Simulation summary

At the r2SCAN+rVV10 level, a (10-10)-oriented surface of MnFrBr3 in P63/mmc, No. 194 (6.6 Å film) (remark: not the ground state) shows a net magnetization of 1.00 μB per atom.
At the PBEsol level, a (110)-oriented surface of Al4Co5W in P4/mmm, No. 123 (3.9 Å film) shows a net magnetization of 0.29 μB per atom.
According to r2SCAN+SOC, SmOF in R-3m has a net magnetization of 1.66 μB per atom.
At the rMS-RPBEl level, TaFeCo2As2 in Pmc21 shows a net magnetization of 0.66 μB per atom.
According to PBEsol+SOC, AlDy in Pm-3m, No. 221 has a net magnetization of 2.31 μB per atom.
At the HSE03 level, Al3IrFe2 in P4/mmm, No. 123 shows a net magnetization of 0.74 μB per atom.
At the HSE06 level, ZnAgGd2 in P4/mmm, No. 123 shows a net magnetization of 3.76 μB per atom.
According to HSE06, In2AuNi5 in I4/mmm, No. 139 has a net magnetization of 0.39 μB per atom.
At the r2SCAN level, a (110) film of AlCuPtMn (about 11 Å thick, with Ga for the outermost Al) shows a net magnetization of 1.06 μB per atom.
According to PBEsol, a (10-10)-oriented surface of CoMn5 in P-62m, No. 189 (11.1 Å film) (remark: doubtful) has a net magnetization of 0.62 μB per atom.
According to PBEsol, a (100)-oriented surface of Mn2CrSrF8 in Cmmm, No. 65 (3.5 Å film) (remark: not the ground state) has a net magnetization of 1.10 μB per atom.
According to LDA, the (11-20) surface of wurtzite MnTe in P63mc (6.6 Å film) (remark: not the ground state) has a net magnetization of 2.44 μB per atom.
According to PBEsol, MnCuCs2I6 in I4/mmm, No. 139 has a net magnetization of 0.40 μB per atom.
At the MS0 level, a (11-20)-oriented surface of CoBaF6 in R-3m, No. 166 (10.9 Å film) shows a net magnetization of 0.62 μB per atom.
According to WC, iron(III) tantalate in C2/m, No. 12 has a net magnetization of 0.83 μB per atom.
At the PBEsol level, a (100)-oriented surface of Mn2LuGe2 in I4/mmm, No. 139 (7.7 Å film) shows a net magnetization of 0.81 μB per atom.
According to HSE12, a (10-10)-oriented surface of Fe2Mg in P63/mmc, No. 194 (12.4 Å film) has a net magnetization of 1.84 μB per atom.
At the PBEsol level, a (100)-oriented surface of Rh4Cr3Mo in I4/mmm, No. 139 (9.3 Å film) (remark: not the ground state; doubtful) shows a net magnetization of 0.28 μB per atom.
At the HSE06 level, the (001) surface of wolframite-type FeMoO4 in P2/c (4.9 Å film) shows a net magnetization of 0.67 μB per atom.
According to LDA, MnTl2GeCl6 in R-3, No. 148 (remark: not the ground state) has a net magnetization of 0.50 μB per atom.
At the PBEsol level, a (10-10)-oriented surface of Mn3Sc2Ge in P63/mmc, No. 194 (4.2 Å film) shows a net magnetization of 0.87 μB per atom.
According to GAM, orthorhombic MnCoSi in Pnma has a net magnetization of 1.29 μB per atom.
At the PBEsol level, a (010) film of PtIr2 (about 12 Å thick, with Co for the outermost Ir) shows a net magnetization of 0.35 μB per atom.
At the HISS level, AmP in Fm-3m shows a net magnetization of 3.00 μB per atom.